Within r2SCAN+rVV10, C19H15FO2 (space group P-1) is found to have a mean atomic volume of 9.4 Å³/atom.
Ga₅Cu (space group P2₁/m, #11) was studied in r²SCAN, where its CIELAB lightness L* equals 88, its a* value equals -1, its b* value equals -2 and its CIELAB chroma C* equals 3.
Bi₂Zr₆Sb (space group P6̄2m, #189) was studied in r²SCAN, where its electric field gradient (EFG) Vzz at bismuth nuclei equals 9.62 ×10²¹ V/m², its Bi-site field-gradient asymmetry parameter equals 0.00, its magnitude of e²qQ/h at the Bi site equals 98.2 MHz, its max. NQR freq. (Bi) equals 16.4 MHz, its electric field gradient (EFG) Vzz at antimony nuclei equals -9.14 ×10²¹ V/m² and its Sb-site field-gradient asymmetry parameter equals 0.00.
Within r²SCAN, GaCu₂CaGe (space group Imm2, #44) is found to have a shortest Cu–Ge distance of 2.38 Å, a shortest Cu–Ga distance of 2.43 Å and a shortest Ca–Ge distance of 3.11 Å.
LiCmTi₂O₆ (space group Pmc2₁, #26) was studied in r²SCAN, where its separation of the two highest valence bands in the VBM spin channel equals 0.09 eV.
TiAlCa₂O₆ (space group P2₁/c, #14) was studied in HSE, where its largest magnitude of the magnetisation integrated over one O-centred atomic sphere equals 0.18 μB.
SnInMg₂La (space group I4mm, #107) was studied in r²SCAN, where its CIELAB lightness L* equals 78, its a* value equals -1, its b* value equals 1 and its CIELAB chroma C* equals 2.
Within r²SCAN, ZnZrHf (space group Fmmm, #69) is found to have an imaginary dielectric function ε2 (interband only) at 0.5 eV of 90, an imaginary dielectric function ε2 (interband only) at 0.75 eV of 56, an imaginary dielectric function ε2 (interband only) at 1 eV of 52, an imaginary dielectric function ε2 (interband only) at 1.25 eV of 39, an imaginary dielectric function ε2 (interband only) at 1.5 eV of 31 and an imaginary dielectric function ε2 (interband only) at 2 eV of 23.
Sn₃Rh₄La₂Sb (space group P4̄m2, #115) was studied in r²SCAN, where its formation enthalpy equals -0.84 eV per atom.
Within r²SCAN, Cu₃Pt₂ (space group R3̄m, #166) is found to have a bulk elastic modulus of 207 GPa.
PuBaTlCl₆ (space group P3̄1c, #163) was studied in r2SCAN+rVV10, where its mean atomic volume equals 34.4 Å³/atom.
Within r²SCAN, Al₉Pd₂Sr₃ (space group Immm, #71) is found to have a real relative permittivity (n² − k²) at 633 nm of -2.9 and an imaginary relative permittivity (2nk) at 633 nm of 20.
Within r2SCAN+U+rVV10, VAgTl₂Cl₆ (space group C2/m, #12) is found to have a maximum spin moment within an atomic sphere of 1.76 μB.
Within r²SCAN, Ga₃Ir₄Mg (space group R3̄m, #166) is found to have a shear modulus of elasticity of 107 GPa, a Young's modulus of 278 GPa, a transverse contraction ratio of 0.30, a theoretical density of 15 g cm⁻³, an incompressibility K of 227 GPa and an elastic anisotropy (universal index) of 0.02.
In₆Mg₅ (space group P1̄, #2) was studied in r²SCAN, where its 24 component of the elastic stiffness tensor in Voigt notation equals -0.2 GPa, its 25 component of the elastic stiffness tensor in Voigt notation equals 1.6 GPa, its 26 component of the elastic stiffness tensor in Voigt notation equals -0.2 GPa, its 34 component of the elastic stiffness tensor in Voigt notation equals -0.6 GPa, its 35 component of the elastic stiffness tensor in Voigt notation equals -2.4 GPa and its 36 component of the elastic stiffness tensor in Voigt notation equals 0.1 GPa.
Within r2SCAN+rVV10 shifted to the HSE06 gap, RaSbO₂I (space group Cmcm, #63) is found to have a na(589 nm) of 2.12, a refractive index nb at 589 nm of 2.08 and an index of refraction for c-polarized light (589 nm) of 2.17.
C₂₀H₁₈O₂ (space group P1̄, #2) was studied in r2SCAN + SOC, where its SOC-induced valence-band spin splitting equals 0.00 meV, its spin-splitting coefficient αVB equals 0.00 eV Å, its conduction-electron spin splitting equals 0.00 meV and its spin-splitting coefficient αCB equals 0.00 eV Å.
Cr₂Tl₂TeSe₆ (space group C2/m, #12) was studied in r2SCAN+rVV10, where its depth of the other spin channel's band edge below the valence band maximum equals 0.45 eV and its onset of opposite-spin states above the bottom of the conduction band equals 0.30 eV.
CuMnIn2Se4 (space group I-42m) was studied in r2SCAN+rVV10, where its local magnetic moment on Mn equals 4.17 μB.
RaU(PO4)2 (space group C2/c) was studied in r2SCAN+U, where its calculated band gap Eg equals 1.82 eV.
PuTb₂Rb₂S₆ (space group C2/m, #12) was studied in r2SCAN+rVV10, where its formation enthalpy equals -2.06 eV per atom.
Ag₃Pd₂Sr₄ (space group C2/m, #12) was studied in r²SCAN, where its real relative permittivity (n² − k²) at 633 nm equals -7.4 and its imaginary relative permittivity (2nk) at 633 nm equals 8.5.
ScGeTe₃ (space group P2₁/m, #11) was studied in r2SCAN+rVV10, where its bulk elastic modulus equals 39 GPa.
Within r2SCAN+U shifted to the HSE06 gap, Li8CoO5F (space group P1) is found to have a refractive index n (λ → ∞) of 1.68, an electronic dielectric constant of 2.82, a refractive index n (λ = 589 nm) of 1.72, a zero-frequency electronic birefringence Δn(0) of 0.041, an optical birefringence at 589 nm of 0.049 and a Vd of 24.